Calculated properties

r2SCAN run on ZnSe (space group R3m), (11-20) surface, 10.0 Å film finished: theoretical E_gap = 2.44 eV; vs lab value: bulk ZnSe (F-43m): band gap 2.8 eV (0 K)
HSE06 run on tetragonal Zn5Pd2Ir(1 0 0) surface (space group I4/mmm, no. 139), 9.7 Å film finished: theoretical E_gap = 0.00 eV
r2SCAN run on monoclinic Al2PdPt2Zr3Mg (space group Cm, no. 8), neutral aluminum vacancy (VAl), 27-atom cell finished: electronic DOS in a window of about ±0.4 eV centered on the Fermi energy = 0.581 states/eV per atom
PET-OMat-S (machine-learned potential) run on RhSi2 (space group C2/m), Pd substituting for Rh (site 2 of 2), 1 in 12 finished: substitution energy E_sub = 0.70 eV
HISS run on hexagonal PdLaP(11-20) surface (space group P6_3/mmc, no. 194), 6.3 Å film (remark: doubtful: it includes the strain energy of another functional's geometry) finished: specific surface energy = 1.37 J/m²
PBEsol run on Cd4ZnO5 (space group R3m), (11-20) surface, 7.0 Å film finished: valence band maximum below the vacuum level = 5.76 eV
PBEsol run on orthorhombic Al3PdCaSr2Ge2 (space group Amm2, no. 38) finished: formation energy = -0.59 eV per atom
HSE06 run on monoclinic Ag2Au5Mg (space group C2/m, no. 12), cadmium replacing magnesium (CdMg), 1 in 4 finished: substitution energy E_sub = 1.03 eV
TASK run on cubic Ru7Hf4Ge6 (space group Im-3m, no. 229) (remark: doubtful: the average over energy may be far from the value at the Fermi level itself, and can even change the other way) finished: electronic DOS in a window of about ±0.4 eV centered on the Fermi energy = 0.431 states/eV per atom
PBEsol run on tetragonal AlIr2HfSr (space group I-4m2, no. 119) finished: lowest q = 0 optical phonon frequency ν_opt (minus sign if imaginary) = 103.7 cm^-1
PBEsol run on orthorhombic Ru2BiLaO6 (space group Imm2, no. 44), neutral oxygen vacancy (VO) (site 3 of 3), 30-atom cell, from the pure elements (remark: doubtful) finished: defect formation enthalpy ΔH_f = 3.11 eV
HSE06 run on ScIn2AlN4 (space group P2/m), C substituting for N (next to 2 Al, 3 In and 1 Sc), 1 in 16 (remark: doubtful: the moment doesn't fit the electron count, so bands are partly filled on this k-mesh) finished: theoretical maximum gap around the Fermi energy = 1.529 eV, theoretical E_gap (HOMO-LUMO) = 0.000 eV, cell spin magnetic moment = 0.750 Bohr magnetons, largest on-site spin moment = 0.163 Bohr magnetons